DFT results

According to r²SCAN, RhPb₂ (space group I4/mcm, #140) has an interband part of Im ε(ω) at a photon energy of 0.5 eV of 96, an interband part of Im ε(ω) at a photon energy of 0.75 eV of 68, an interband part of Im ε(ω) at a photon energy of 1 eV of 50, an interband part of Im ε(ω) at a photon energy of 1.25 eV of 44, an interband part of Im ε(ω) at a photon energy of 1.5 eV of 29 and an interband part of Im ε(ω) at a photon energy of 2 eV of 21. At the r²SCAN level, La₂PtAl (space group Amm2, #38) shows a plasma energy ħω_p of 2.96 eV, a √⟨v_F²⟩ of 3.02 ×10⁵ m/s, a product of electrical resistivity ρ and carrier mean free path λ of 19.0 ×10⁻¹⁶ Ω m², a min. plasma freq. of 2.48 eV, a maximum Drude plasma frequency of 3.36 eV and a resistivity scaling figure of merit ρλ for the best axis of 15.8 ×10⁻¹⁶ Ω m². According to r²SCAN, Ta₂AgAl₃ (space group P6₃/mmc, #194) has a wavelength of the dip in R(λ) of 670 nm and a reflectivity at the bottom of the spectral dip of 51 %. At the r²SCAN level, Sc₅GaAl₂ (space group I4/mcm, #140) shows a Sc 3d PDOS per atom integrated over occupied states of 1.8, a band center ε_3d − EF of occupied Sc states of -1.18 eV, a Ga 4s PDOS per atom integrated over occupied states of 1.3, a band center ε_4s − EF of occupied Ga states of -6.15 eV, a Ga 4p PDOS per atom integrated over occupied states of 2.8 and a band center ε_4p − EF of occupied Ga states of -1.64 eV. According to r²SCAN, Sr₂Pd₃AsP₂ (space group Immm, #71) has a ⟨ε2^inter⟩ (800–2500 nm) of 21. According to r2SCAN shifted to the HSE06 gap, NaLi₄ReO₆ (space group C2/m, #12) has a n (λ = 589 nm, E at 34° to c) of 2.21, an index of refraction at 17° to the a-axis for a wavelength of 589 nm of 2.23 and a n (E ∥ b, λ = 589 nm) of 2.26. According to r²SCAN, Y4Ag2InAl (space group R-3m) has a ħω_p (intraband, unscreened) of 2.75 eV, a lowest volume plasmon energy Ep of 5.02 eV, a −ε1/ε2 at 633 nm of 0.08, an opaque-surface solar absorptance α_sol of 48 %, a light transmittance τv of a 10 nm layer of 32 % and a hyperbolic spectral bandwidth Δ(ħω) of 0.00 eV. At the r²SCAN level, BaZn₁₂ (space group I4/mmm, #139) shows a ħω_p (intraband, unscreened) of 5.30 eV, a minimum principal-axis bare plasma energy ħω_p,min of 4.45 eV, a lowest volume plasmon energy Ep of 11.33 eV, a −ε1/ε2 at 633 nm of 0.59, an opaque-surface solar absorptance α_sol of 24 % and a light transmittance τv of a 10 nm layer of 11 %.